DFT results

clean (10-10) facet of AlN, ordered monolayer of the sulfonic acid C8H18O3S (R-SO3H → RSO3* + H*, R = octyl, H* on a surface anion) / rev-vdW-DF2 (remark: not checked against measurements; a small difference, which magnifies errors) / reaction energy ΔEr per molecule inserted into the monolayer (from 2.59 to 3.24 molecules/nm², negative if downhill): -5.9 eV / reaction energy ΔEr per molecule inserted into the monolayer (from 3.24 to 4.32 molecules/nm², negative if downhill): -3.0 eV
hydroxylated m-HfO2(-111), 2.3 terminal OH nm⁻² and 2.3 bridging OH nm⁻², ordered monolayer of the silanetriol C4H12O3Si (O-H* + R-Si(OH)3 → O-Si(OH)2R* + H2O, R = butyl) / rev-vdW-DF2 (remark: not checked against measurements; the silanes aren't cross-linked; a small difference, which magnifies errors; at one density or more, protons moved, so the layer isn't quite the equation's product; at one density or more, includes a rearrangement of the surface) / reaction energy ΔEr per molecule inserted into the monolayer (from 2.29 to 4.58 molecules/nm², negative if downhill): -0.9 eV
clean niobium (110) surface, ordered monolayer of the amine C4H11N (R-NH2 → RNH2*, R = butyl) / r²SCAN+rVV10 on rev-vdW-DF2 geometries (remark: not checked against measurements; a small difference, which magnifies errors) / reaction energy ΔEr per molecule inserted into the monolayer (from 3.72 to 4.34 molecules/nm², negative if downhill): -1.1 eV / reaction energy ΔEr per molecule inserted into the monolayer (from 4.34 to 5.21 molecules/nm², negative if downhill): -0.5 eV
bare Rh(111), ordered monolayer of the amine C6H7N (R-NH2 → RNH2*, R = phenyl) / BEEF-vdW on rev-vdW-DF2 geometries (remark: not checked against measurements; a small difference, which magnifies errors) / reaction energy ΔEr per molecule inserted into the monolayer (from 3.22 to 4.02 molecules/nm², negative if downhill): 0.3 eV
clean β-Ga2O3(010), ordered monolayer of the amine C18H39N (R-NH2 → RNH2*, R = octadecyl) / r²SCAN+rVV10 on rev-vdW-DF2 geometries (remark: not checked against measurements; the uncoated surface has a lower, rebuilt form; a small difference, which magnifies errors; at one density or more, includes a rearrangement of the surface) / reaction energy ΔEr per molecule inserted into the monolayer (from 1.46 to 2.91 molecules/nm², negative if downhill): -2.9 eV / reaction energy ΔEr per molecule inserted into the monolayer (from 2.91 to 4.37 molecules/nm², negative if downhill): -3.0 eV
bare tetragonal SrTiO3(001), SrO-ended, ordered monolayer of the thiol C12H26S (R-SH → RS* + H*, R = dodecyl, H* on a surface anion) / BEEF-vdW on rev-vdW-DF2 geometries (remark: not checked against measurements; a small difference, which magnifies errors; at one density or more, protons moved, so the layer isn't quite the equation's product) / reaction energy ΔEr per molecule inserted into the monolayer (from 3.30 to 4.95 molecules/nm², negative if downhill): -1.3 eV
bare monoclinic WO3(001), ordered monolayer of the carboxylic acid C7HF5O2 (R-COOH → RCOO* + H*, R = pentafluorophenyl, H* on a surface anion) / rev-vdW-DF2 (remark: not checked against measurements; a small difference, which magnifies errors; at one density or more, protons moved, so the layer isn't quite the equation's product) / reaction energy ΔEr per molecule inserted into the monolayer (from 1.84 to 3.69 molecules/nm², negative if downhill): -1.4 eV
uncovered (110) surface of SnO2 with the rutile structure, ordered monolayer of the phosphonic acid C6H6F9O3P (R-PO(OH)2 → RPO3H* + H*, R = 1H,1H,2H,2H-perfluorohexyl, H* on a surface anion) / rev-vdW-DF2 (remark: not checked against measurements; sensitive to the slab's thickness; a small difference, which magnifies errors; at one density or more, a proton has passed between the heads, so the equation gives their average form; at one density or more, protons moved, so the layer isn't quite the equation's product) / reaction energy ΔEr per molecule inserted into the monolayer (from 2.33 to 3.11 molecules/nm², negative if downhill): -1.9 eV
clean aluminum (111) surface, ordered monolayer of the amine C4H11N (R-NH2 → RNH2*, R = butyl) / optB88-vdW on rev-vdW-DF2 geometries (remark: not checked against measurements; a thicker slab binds a little more weakly; a small difference, which magnifies errors) / reaction energy ΔEr per molecule inserted into the monolayer (from 3.63 to 4.15 molecules/nm², negative if downhill): -0.3 eV / reaction energy ΔEr per molecule inserted into the monolayer (from 4.15 to 4.84 molecules/nm², negative if downhill): -1.1 eV
uncovered (110) surface of TiO2 with the rutile structure, ordered monolayer of the carboxylic acid C8H8O2 (R-COOH → RCOO* + H*, R = benzyl, H* on a surface anion) / optB88-vdW on rev-vdW-DF2 geometries (remark: not checked against measurements; sensitive to the slab's thickness; a small difference, which magnifies errors) / reaction energy ΔEr per molecule inserted into the monolayer (from 2.61 to 3.49 molecules/nm², negative if downhill): -1.8 eV
uncovered (110) surface of GeO2 with the rutile structure, ordered monolayer of the thiol C10H5F17S (R-SH → RS* + H*, R = 1H,1H,2H,2H-perfluorodecyl, H* on a surface anion) / optB88-vdW on rev-vdW-DF2 geometries (remark: not checked against measurements; sensitive to the slab's thickness; a small difference, which magnifies errors) / reaction energy ΔEr per molecule inserted into the monolayer (from 2.24 to 2.80 molecules/nm², negative if downhill): -2.9 eV / reaction energy ΔEr per molecule inserted into the monolayer (from 2.80 to 3.74 molecules/nm², negative if downhill): -1.5 eV
clean copper (100) surface, ordered monolayer of the alcohol C18H38O (R-OH → RO* + ½ H2, R = octadecyl) / BEEF-vdW on rev-vdW-DF2 geometries (remark: not checked against measurements; a small difference, which magnifies errors) / reaction energy ΔEr per molecule inserted into the monolayer (from 3.94 to 4.51 molecules/nm², negative if downhill): -2.1 eV / reaction energy ΔEr per molecule inserted into the monolayer (from 4.51 to 5.26 molecules/nm², negative if downhill): 0.1 eV
clean nickel (111) surface, ordered monolayer of the phosphonic acid C11H23O3P (R-PO(OH)2 → RPO3H* + ½ H2, R = undec-10-enyl) / r²SCAN+rVV10 on rev-vdW-DF2 geometries (remark: not checked against measurements; a small difference, which magnifies errors) / reaction energy ΔEr per molecule inserted into the monolayer (from 3.21 to 3.85 molecules/nm², negative if downhill): -2.4 eV / reaction energy ΔEr per molecule inserted into the monolayer (from 3.85 to 4.81 molecules/nm², negative if downhill): -2.9 eV
bare α-Al2O3(0001), ordered monolayer of the carboxylic acid C7HF5O2 (R-COOH → RCOO* + H*, R = pentafluorophenyl, H* on a surface anion) / rev-vdW-DF2 (remark: not checked against measurements; a small difference, which magnifies errors; at one density or more, a surface atom has sunk, which raises the work function, and another form may be as low) / reaction energy ΔEr per molecule inserted into the monolayer (from 2.04 to 2.56 molecules/nm², negative if downhill): -1.6 eV
clean platinum (111) surface, ordered monolayer of the phosphonic acid C18H39O3P (R-PO(OH)2 → RPO3H* + ½ H2, R = octadecyl) / BEEF-vdW on rev-vdW-DF2 geometries (remark: not checked against measurements; a small difference, which magnifies errors; at one density or more, includes a rearrangement of the surface) / reaction energy ΔEr per molecule inserted into the monolayer (from 4.28 to 5.00 molecules/nm², negative if downhill): 0.6 eV
clean (110) facet of RuAl, ordered monolayer of the phosphonic acid C10H6F17O3P (R-PO(OH)2 → RPO3H* + ½ H2, R = 1H,1H,2H,2H-perfluorodecyl) / r²SCAN+rVV10 on rev-vdW-DF2 geometries (remark: not checked against measurements; r2SCAN+rVV10's magnetism here may be an artefact; a small difference, which magnifies errors) / reaction energy ΔEr per molecule inserted into the monolayer (from 2.28 to 2.66 molecules/nm², negative if downhill): -2.3 eV / reaction energy ΔEr per molecule inserted into the monolayer (from 2.66 to 3.19 molecules/nm², negative if downhill): -3.8 eV